When Se substituting for Br (5-fold site) in Li<sub>2</sub>MnBr<sub>4</sub> (No. 65) (1 out of 16) is calculated with MS-PBEl, the net spin moment of the cell is 19 μB and the largest spin moment on one atom is 4.524 μB. When a neutral vacant As site in AgNi<sub>2</sub>AsO<sub>6</sub> (No. 146) (40 atoms per supercell) is calculated with MS1, the net spin moment of the cell is 9 μB and the largest spin moment on one atom is 1.654 μB. When Mn substituting for Sc in CaScAuTe<sub>3</sub> (No. 11) (1 out of 4) is calculated with PBEsol (remark: doubtful: the moment doesn't fit the electron count, so bands are partly filled on this k-mesh), the net spin moment of the cell is 4.356 μB and the largest spin moment on one atom is 4.033 μB. When Te substituting for I (site 2 of 4) in RaI4 (P-1) (1 in 24) is calculated with sX-LDA, the net spin moment of the cell is 1 μB and the largest spin moment on one atom is 0.645 μB. We ran HLE16 on neutral Sr on the La site (site 2 of 4) in Sr<sub>3</sub>La<sub>4</sub>O<sub>9</sub> (No. 146) (32 atoms per supercell) and found that its net spin moment of the cell is 0.995 μB and its largest spin moment on one atom is 0.167 μB. When Nb substituting for Mo in TiVMo2O10 (P4) (1 in 4) is calculated with N12, the net spin moment of the cell is 1.001 μB and the largest spin moment on one atom is 0.410 μB. We ran r2SCAN on N substituting for O in KAlC2O6 (R-3) (16.7% N) and found that its net spin moment of the cell is 1 μB and its largest spin moment on one atom is 0.462 μB. We ran r2SCAN+rVV10 on Pd substituting for Co in B2 CoSi (1 out of 16) (remark: doubtful) and found that its net spin moment of the cell is 12.81 μB. When Bi substituting for Sn in Zn<sub>2</sub>SnSiN<sub>4</sub> (No. 82) (1 out of 5) is calculated with TASK, the net spin moment of the cell is 1 μB and the largest spin moment on one atom is 0.103 μB. We ran HSE12s on a neutral S vacancy in Mn2GeS4 (Fd-3m) (28-atom cell) and found that its net spin moment of the cell is 39.89 μB and its largest spin moment on one atom is 4.564 μB. We ran OFR2 on neutral P on the Cd site in BaCdP<sub>2</sub>O<sub>7</sub> (No. 2) (44 atoms per supercell) and found that its net spin moment of the cell is 1 μB and its largest spin moment on one atom is 0.404 μB. We ran MN15 on S substituting for Br in Rb<sub>2</sub>PtBr<sub>2</sub>I<sub>4</sub> (No. 139) (1 out of 8) and found that its net spin moment of the cell is 1 μB and its largest spin moment on one atom is 0.497 μB. We ran r2SCAN+rVV10 on a neutral vacant Ti site in TiMnO<sub>4</sub> (No. 13) (24 atoms per supercell) (remark: not the ground state) and found that its net spin moment of the cell is 8 μB and its largest spin moment on one atom is 2.406 μB. We ran LDA on As substituting for Te (site 2 of 2) in CsKNa<sub>2</sub>Te<sub>2</sub> (No. 99) (1 out of 8) and found that its net spin moment of the cell is 1 μB and its largest spin moment on one atom is 0.254 μB. When W substituting for vanadium in Mg<sub>3</sub>V<sub>2</sub>O<sub>8</sub> (No. 64) (1 out of 4) is calculated with LDA+U, the net spin moment of the cell is 1 μB and the largest spin moment on one atom is 0.931 μB. We ran MS0 on Cd substituting for Li in cation-ordered rock salt Li<sub>3</sub>NbO<sub>4</sub> (1 out of 12) and found that its net spin moment of the cell is 0.999 μB and its largest spin moment on one atom is 0.677 μB. We ran r2SCAN on Mn substituting for Cu in Mg<sub>6</sub>LaCu<sub>2</sub> (No. 123) (12.5% Mn doping) and found that its net spin moment of the cell is 3.509 μB and its largest spin moment on one atom is 4.038 μB. We ran mTASK on Bi substituting for Si in InSiTe<sub>3</sub> (No. 162) (25% Bi doping) (remark: doubtful) and found that its net spin moment of the cell is 1 μB and its largest spin moment on one atom is 0.216 μB. When a neutral vacant vanadium site in TiV<sub>2</sub>MoO<sub>10</sub> (No. 75) (28 atoms per supercell) is calculated with PBEsol+SOC, the net spin moment of the cell is 0.999 μB and the largest orbital moment on one atom, in size is 0.000 μB. We ran r2SCAN on a substitutional P impurity (site 1 of 2) in C (No. 166) (1 out of 64) and found that its net spin moment of the cell is 1 μB and its largest spin moment on one atom is 0.068 μB. We ran SOGGA11 on Mn substituting for Mo (site 2 of 2) in β-MgMoO<sub>4</sub> (1 out of 4) and found that its net spin moment of the cell is 1 μB and its largest spin moment on one atom is 0.726 μB. When Mn substituting for In in beta-InSe (P63/mmc) (1 in 16) is calculated with LDA, the net spin moment of the cell is 4 μB and the largest spin moment on one atom is 3.826 μB. We ran PBEsol on Ga substituting for Hg in HgZn<sub>4</sub>S<sub>4</sub>Se (No. 160) (1 out of 4) (remark: doubtful: the moment doesn't fit the electron count, so bands are partly filled on this k-mesh) and found that its net spin moment of the cell is 0.754 μB and its largest spin moment on one atom is 0.117 μB. When As substituting for Si in sillimanite (Al2SiO5) (Pnma) (1 in 4) is calculated with r2SCAN, the net spin moment of the cell is 1 μB and the largest spin moment on one atom is 0.209 μB. When Er substituting for In in InGaZnO4 (R3m) (1 in 4) is calculated with TASK, the net spin moment of the cell is 3 μB and the largest spin moment on one atom is 2.915 μB. When Mg substituting for Cr in rock salt CrN (No. 225) (1 out of 16) is calculated with HISS (remark: not the ground state; doubtful), the net spin moment of the cell is 44 μB. We ran r2SCAN on a neutral vacant Li site in LiScPb<sub>2</sub>O<sub>6</sub> (No. 146) (40 atoms per supercell) and found that its net spin moment of the cell is 1 μB and its largest spin moment on one atom is 0.196 μB. We ran PBEsol on a neutral B vacancy in RaCuB2O5 (C2) (27-atom cell) and found that its net spin moment of the cell is 4 μB and its largest spin moment on one atom is 0.729 μB. We ran PBEsol on P substituting for Te (site 1 of 2) in ordered CdSe<sub>0.6</sub>Te<sub>0.4</sub> (No. 8) (1 out of 6) (remark: doubtful) and found that its net spin moment of the cell is 0.315 μB and its largest spin moment on one atom is 0.046 μB. When Pd substituting for Si in β-NaFeO2-type MgSiN<sub>2</sub> (1 out of 8) is calculated with PBEsol, the net spin moment of the cell is 1.999 μB and the largest spin moment on one atom is 0.764 μB. When Pb substituting for vanadium in 1T-VSe<sub>2</sub> (25% Pb doping) is calculated with HSE03, the net spin moment of the cell is 3.483 μB and the largest spin moment on one atom is 1.758 μB. We ran r2SCAN on a neutral vacant Sb site in Ba<sub>2</sub>AgSbO<sub>6</sub> (No. 87) (50 atoms per supercell) and found that its net spin moment of the cell is 3 μB and its largest spin moment on one atom is 0.605 μB.